Calculated properties

Crystal  Space group  Functional  ε′(633 nm)  Im(ε) at 633 nm
In7Pt2Y  I4/mmm  r2SCAN meta-GGA  -6.2  20